Simulation summary

We ran GGA-PBEsol on A-type Y2O3 and found that its static k value is 19.3. Experiment gives Y2O3 (Ia-3) a static permittivity of 15 (approximate value).

When anatase-type SnO2 (space group No. 141) is calculated with GGA-PBEsol, the static k value is 9.6. When SnO2 (cassiterite, P42/mnm) is measured, the static permittivity is 14 (natural mineral, dielectric-liquid separation method).

We ran DFT-LDA on Ti2Pt2SiGe (space group P-4m2) (1 + 1 superlattice) (remark: doubtful) and found that its static k value is 23.4.

When SnTiO4 (space group No. 51) (periodic 2/2 multilayer) is calculated with GGA-PBEsol, the static k value is 56.1.